amorphous InGaZnO$_{4}$ with a low mass density of 4.75 g cm⁻³, In atom (bonded to 5 O; 3.77 Å from the defect) at an O vacancy holding two H (charge 0; as two H on metals; the missing O was bonded to 2 In, 1 Ga and 1 Zn; nearest metals In at 2.0 Å, Ga at 2.3 Å, In at 2.5 Å, Zn at 2.5 Å and Zn at 3.4 Å) by HSE06 on r2SCAN geometries (remark: such values missed their lab check, which had only other elements; a learned potential made the glass) → ¹¹⁵In quadrupolar coupling constant C_Q -159 MHz
H/Si(110) at a coverage of one H on every top-layer Si atom, etch step (*Si)(*SiH)2SiCl + H2O(g) → (*Si)(*SiH)SiCl(OH) + *SiH2 (H2O breaking the Si-Si chain bond), cell area 1.25 nm² by r2SCAN+rVV10 (remark: its k-points omit Γ, so the gap may be too wide) → highest occupied orbital energy of the initial slab on the absolute vacuum scale -5.47 eV, energy of the lowest unoccupied state of the initial slab, referenced to vacuum -3.39 eV
β-Si$_{3}$N$_{4}$(0001) (6.0 NH$_{2}$ nm⁻², 6.0 NH nm⁻²) covered with 4.0 nm⁻² of adsorbed HCl, 1.50 nm² supercell by HSE06//r2SCAN+rVV10 → valence-band maximum (VBM) of the upper half-slab on the absolute vacuum scale -6.89 eV, lowest unoccupied state in the upper half of the slab, referenced to the vacuum level -1.09 eV
SiH$_{3}$ on Mo(110) with 3.6 preadsorbed Br atoms per nm², supercell area of 1.12 nm² by r2SCAN+rVV10//rev-vdW-DF2 (remark: the same calculation in rev-vdW-DF2 missed its lab check on clean surfaces; an adsorbed state may be short-lived) → formation energy referenced to gas-phase SiH$_{4}$ and H$_{2}$ -2.30 eV, change in E$_{ads}$ with respect to the pristine surface (positive = less strongly bound) 0.06 eV
orthorhombic Ca-Pd compound Ca$_{3}$Pd [Pnma], r2SCAN-relaxed structure, c < a < b by r2SCAN + SOC → ballistic conductance per unit area across the (001) plane 0.296 ×10¹⁵ S/m², ballistic conductance per unit area across the (100) plane 0.275 ×10¹⁵ S/m², ballistic conductance per unit area across the (010) plane 0.226 ×10¹⁵ S/m², ballistic conductance per unit area across the (110) plane 0.264 ×10¹⁵ S/m², ballistic conductance per unit area across the (101) plane 0.278 ×10¹⁵ S/m², ballistic conductance per unit area across the (011) plane 0.278 ×10¹⁵ S/m²
β-Ga2O3 [C2/m], W on Ga's site, on the Ga site with 6 O neighbours at a mean 2.00 Å, net spin 0 μB at charge +3 and 1 μB at charge +2 by hybrid DFT (HSE06) (remark: such values missed their lab check) → emission FWHM at 0 K for electron capture in charge state +3 0.55 eV
Hf$_{0.5}$Zr$_{0.5}$O$_{2}$ in the antipolar Pbca structure with a cation-site Ti doping level of 6.25%, in-plane lattice fixed to the polar phase's (111) plane at +2% biaxial strain, most stable orientation of this phase, one Hf$_{15}$Zr$_{15}$Ti$_{2}$O$_{64}$ special quasirandom structure by r2SCAN+rVV10 → average volume per cation 33.81 Å^3, average in-plane stress (positive = tensile, negative = compressive) 8.5 GPa
Si-terminated fluorite CoSi2(111) / C11b MoSi2(110) junction, lowest layer listed first, 4 and 3 surface cells matched, strain within 2.2%, close-packed rows parallel by DFT-PBEsol (remark: the same calculation in r2SCAN missed its lab check; an idealized interface; a lower structure may exist) → work of adhesion between CoSi$_{2}$ (bottom) and MoSi$_{2}$ (top) 2.70 J m-2
the reaction CH3CHCH2N(CH3)CH3* → CH3CHCH2* + N(CH3)2* on Al-terminated θ-CuAl2(001) by rev-vdW-DF2 (remark: not checked against measurements) → reaction energy for separately adsorbed reactants and products -0.30 eV
amorphous SiN:H containing 20 at.% hydrogen (modeled as Si$_{44}$N$_{62}$H$_{26}$), reaction Si-H + H2O → Si-OH + H2 of one molecule with one Si-H bond, one typical 1.47 Å Si–H bond, bonded neighbours: 1 H and 3 N for the target Si, 1 Si for the outgoing H by rev-vdW-DF2 on r2SCAN+rVV10 geometries (remark: not checked against measurements; the glass is a bond-switching model) → energy of the pre-reaction complex relative to the gas-phase molecule and the bare glass -0.73 eV
fcc Ag Σ25(430)[001] STGB by DFT-PBEsol (remark: the same calculation in r2SCAN missed its lab check; may depend on the cell's size) → grain-boundary energy, γ$_{GB}$ 0.496 J m-2
bare monoclinic HfO2(001), B atom (in BCl2; bonded to 2 Cl, and to 2 O of the surface) of reacted BCl3 (split into BCl2 (on Hf and O) and Cl (on Hf)), coverage 0.95 per nm² by PBEsol ΔSCF on r2SCAN+rVV10 geometries (remark: its lab check passed, but had no case like this; the surface is metastable, as it has a lower form; other products may be lower) → B 1s XPS peak position on a binding-energy scale zeroed at the adsorbate-free surface's vacuum level and calibrated with one measured line 198.40 eV
hexagonal cobalt metal [P6$_{3}$/mmc], B diffusing interstitially, ferromagnetic phase by RPBE (remark: this method missed its lab check on diffusivities) → migration barrier for 3D diffusion without ZPE correction 1.24 eV, activation barrier for 3D migration including zero-point vibrational energy 1.20 eV
P diffusion toward the bulk at the Ir(111) surface, 1.7 P atoms/nm², from its most stable site on the surface to that 2.15 to 4.3 Å deep by RPBE + harmonic transition-state theory on rescaled rev-vdW-DF2 geometries and vibrations (remark: not checked against measurements; the saddle leads to a state with a displaced host atom) → decimal logarithm of the rate constant k in reciprocal seconds at 200 °C -39.4, decimal logarithm of the rate constant k in reciprocal seconds at 300 °C -30.3, decimal logarithm of the rate constant k in reciprocal seconds at 400 °C -23.9
orthorhombic platinum monosilicide [Pnma], randomly located platinum vacancy defects (V_Pt), 6% of Pt sites, equivalent to 3.0 per 100 total lattice sites by DFT-PBEsol (remark: the perfect host distorts too) → typical d$_{NN}$(Pt–Pt) 2.85 Å, typical separation of Pt from its nearest Si neighbour 2.41 Å, typical d$_{NN}$(Si–Si) 2.82 Å
amorphous In-Zn oxide (In:Zn = 1:5), Zn atom (neighbours O at 1.92, 1.93, 1.99 and 2.00 Å; H at 2.12 Å; nearest metal Zn at 2.69 Å; 2.12 Å from the defect) at interstitial H (charge 0; as H on metal; nearest metals Zn at 1.7 Å, Zn at 1.8 Å, Zn at 2.1 Å, Zn at 3.0 Å and Zn at 3.1 Å) by LAK on r2SCAN geometries (remark: a learned potential made the glass; the structure isn't a minimum in HSE06; the isotropic part lacks core polarization; this form is never the stable one in HSE06) → a$_{iso}$(⁶⁷Zn) -19.7 MHz, principal ⁶⁷Zn HFCC (smallest in magnitude) -14.2 MHz, principal ⁶⁷Zn hyperfine coupling constant of intermediate magnitude -18.8 MHz, principal ⁶⁷Zn hyperfine coupling constant of largest magnitude -26.1 MHz
perovskite SrTiO3, (111) film clamped to the lattice of SrNbO3, space group Cc, pseudocubic axes a ≤ b ≤ c, single domain at 0 K and fixed strain by DFT (LDA) (remark: the same calculation in r2SCAN+rVV10 missed its lab check; seems to include a switch that may be irreversible; the cell is polar, so this may be a frozen ferroelectric's response; omits the quantum motion that keeps real SrTiO3 non-polar) → effective dielectric constant perpendicular to the film plane over a ±1 MV/cm field range 166, electric-field-induced polarisation at 1 MV/cm along the stiffer of the two film-normal directions 8.54 μC cm⁻², capacitive energy density at 1 MV/cm (E ⊥ film plane, stiffer bias direction) 4.47 J/cm³
CH$_{2}$CHCH adsorbed at the (011) face of IrSi with Si termination (axis convention b < a < c) by rev-vdW-DF2 → Bader charge on the adsorbate (net) -1.24 e, work-function difference between the surface with and without the adsorbate, one adsorbate per 1.57 nm² -0.27 eV, highest harmonic wavenumber of the adsorbate 3038 cm⁻¹
MoO$_{2}$I$_{2}$ + SiH(CH$_{3}$)$_{3}$ → MoH(O)$_{2}$I + SiI(CH$_{3}$)$_{3}$ (gas-phase ligand exchange) by ωB97M-V//ωB97X-D3(BJ) → Eckart tunneling correction factor for the highest transition state at 100 °C 1, Eckart tunneling correction factor for the highest transition state at 200 °C 1, Eckart tunneling correction factor for the highest transition state at 300 °C 1, Eckart tunneling correction factor for the highest transition state at 400 °C 1
formation of [Ga(H$_{2}$PO$_{4}$)(H$_{2}$O)$_{5}$]²⁺ from [Ga(H$_{2}$O)$_{6}$]³⁺ and H$_{2}$PO$_{4}$⁻ in aqueous solution with release of H$_{2}$O, ligand, in any protonation state: phosphate by ωB97M-V/SMD//B3LYP-D4 with no outer waters (remark: this method missed its lab check; the method's mean absolute error on like measurements is 8.1 log units) → log10 of the association constant at 25 °C 11.2, standard molar Gibbs energy of reaction at 25 °C -64.2 kJ mol⁻¹
reaction Ti(N(CH3)2)2* + H* → Ti(N(CH3)2)* + HN(CH3)2* on Al-terminated Al3Ti(110) by harmonic transition-state theory on rev-vdW-DF2 (remark: this method missed its lab check on barriers; the saddle is only one stage's, and another may be higher; DFT didn't follow the whole path) → 200 °C forward rate constant per site at unit coverages, log10(k/s⁻¹) -2.8, 300 °C forward rate constant per site at unit coverages, log10(k/s⁻¹) 0.1, 400 °C forward rate constant per site at unit coverages, log10(k/s⁻¹) 2.2
gaseous Ge(NMe2), name: (dimethylamido)germanium by binary-encounter-Bethe (BEB) theory on Hartree-Fock orbitals with an ωB97M-V threshold (remark: not checked against measurements) → ionization rate constant K$_{iz}$ for Maxwellian electrons at T$_{e}$ = 2 eV 1.3e-15 m³/s, ionization rate constant K$_{iz}$ for Maxwellian electrons at T$_{e}$ = 3 eV 6.1e-15 m³/s, ionization rate constant K$_{iz}$ for Maxwellian electrons at T$_{e}$ = 5 eV 2.6e-14 m³/s, ionization rate constant K$_{iz}$ for Maxwellian electrons at T$_{e}$ = 10 eV 1e-13 m³/s
OH-terminated α-cristobalite SiO$_{2}$(101) bearing 4.9 single Si–OH groups per square nanometer, C atom (in C4H11OSi; bonded to 3 H and Si; one of 2 alike) of the adsorbed product of the step O-H* + SiMe3(OEt) → O-SiMe2(OEt)* + CH4, adsorbate coverage of 0.61 per nm² by HSE06 ΔSCF on r2SCAN+rVV10 geometries (remark: its lab check passed, but had no case like this; the product may have lower forms) → C 1s XPS peak position on a binding-energy scale zeroed at the adsorbate-free surface's vacuum level and calibrated with one measured line 290.14 eV
interstitial H in amorphous In-Ga oxide (In:Ga = 1:1), 180-atom sample no. 1, Fermi level at the conduction band minimum, against ½H2 by HSE06 (relaxed in HSE06) (remark: a learned potential made the glass; the activation energy is too high, to judge by measurements; the highest saddle's energy is only estimated) → formation plus migration energy for long-range diffusion, from the lowest-energy site, charge state +1 0.31 eV
aqueous conversion of [Al(C6H6O7)(H2O)3]⁺ (octahedral, singlet, ligand bound by 1 alcohol OH and 2 carboxyl O, protonated at carboxyl O and coordinated alcohol O) to [Al(C6H7O7)(OH)(H2O)4]⁺ (octahedral, singlet, ligand bound by 1 carboxyl O, protonated at alcohol O and carboxyl O ×2), balanced by liquid water; ligand, in any protonation state: citrate by r2SCAN-D4/SMD//B3LYP-D4 with no outer waters (remark: not checked against measurements) → ΔG°(25 °C) 40.0 kJ mol⁻¹
an isolated pair of neutral B and W atoms, lowest electronic state found, relative to the separate atoms by scalar-relativistic MP2 (remark: not checked against measurements) → pair interaction energy at an interatomic distance of 0.15 Å 10802.3 eV, pair interaction energy at an interatomic distance of 0.2 Å 5943.1 eV, pair interaction energy at an interatomic distance of 0.25 Å 3612.3 eV, pair interaction energy at an interatomic distance of 0.3 Å 2356.7 eV, pair interaction energy at an interatomic distance of 0.35 Å 1598.8 eV, pair interaction energy at an interatomic distance of 0.4 Å 1110.9 eV
an adlayer of atomic O on Cu(111), 0.9 nm² cell by r2SCAN+rVV10//rev-vdW-DF2 (remark: the surface itself rearranges; at best metastable in rev-vdW-DF2; may be too high, as it was run without spin) → E$_{f}$ per adsorbate at 8.9 nm⁻² (average, referenced to O$_{2}$(g)) -1.64 eV
isolated Zn⁰–Ta⁰ atom pair, sign convention: + for a positive Ta end, state: lowest found by scalar-relativistic r2SCAN → permanent dipole moment (PDM) at R = 0.35 Å 0.13 D, permanent dipole moment (PDM) at R = 0.4 Å 1.79 D, permanent dipole moment (PDM) at R = 0.45 Å 2.08 D, permanent dipole moment (PDM) at R = 0.5 Å 2.34 D, permanent dipole moment (PDM) at R = 0.6 Å 3.79 D, permanent dipole moment (PDM) at R = 0.7 Å 4.00 D
O-adsorbed Ge(100) (θ = 0.8 O/nm², clean starting surface: p(2×2), buckled dimers), reaction H2O(g) → O(surface) + H2(g), 1.28 nm² supercell by rev-vdW-DF2//r2SCAN+rVV10 (remark: r2SCAN+rVV10 missed its lab check on metals; a rebuilt layer, which a real surface needn't reach) → mean energy change of the reaction on going from zero to this coverage -0.03 eV
interfacial C in the Ir(111)/Ti-TiN(111) coincidence interface (Ti-terminated TiN), most stable solute position, Γ = 1/1.02 atoms/nm², 16:13 interface supercell, twisted by 13.9°, TiN lattice strained 0.8% and 0.8% by DFT (r2SCAN) (remark: an idealized interface, with no sites tried inside the TiN) → d$_{min}$(C-Ir) at the C solute 1.98 Å, d$_{min}$(C-Ti) at the C solute 2.19 Å, Bader charge of solute C -1.05 e, site volume of the C solute from Voronoi tessellation 9.6 Å^3
face-centered cubic metallic rhodium, Li on a lattice site by RPBE (remark: the same calculation in PBEsol missed its lab check) → relaxation volume ΔV$_{rel}$ -1.7 Å^3, dE_f/dε for biaxial strain in the (111) plane, tension positive 37 meV/%, strain derivative of the defect formation energy under uniaxial tension along [100] 10 meV/%
Ruddlesden-Popper phase Ca$_{2}$HfO$_{4}$, (001) epilayer with +2% biaxial strain, Pbca structure, axes follow the ideal RP unit cell, labeled so that a ≤ b by DFT-PBEsol (remark: the same calculation in PBEsol on the r2SCAN+rVV10 structure missed its lab check) → clamped-ion permittivity ε$_{∞}$,a 4.06, ε$_{∞}$ along b 4.06, high-frequency relative permittivity parallel to the c axis 3.95